At the PBE0-D3(BJ) on r2SCAN+rVV10 geometries level, the reaction Al-O + HBr → Al-Br + H-O of one molecule with one Al-O bond in Al2O3 (amorphous) (at one 1.72 Å bond picked for a low product, with the attacked Al bonded to 4 O, and the leaving O to 3 Al at angles of 127° and 148° to the bond) (remark: the same calculation in r2SCAN+rVV10 missed its lab check on reaction energies; a learned potential made the glass; other bonds change too; the search is unsure in glasses with a metal; the molecule falls apart with no barrier; the attacked bond doesn't fully break) shows an E(product) − E(empty glass) − E(free molecule) of -0.59 eV.
According to HSE06 (relaxed in HSE06), substitutional F at the O site in amorphous Ga2O3 (at an O site originally bonded to Ga at 1.81 Å, Ga at 1.89 Å, Ga at 1.90 Å) (remark: a learned potential made the glass; not checked against measurements; one site in one model; the ion has left its site, so it's more like an interstitial near a neutral vacancy) has a trap depth E_c − E_t (1-/1+) of 0.23 eV.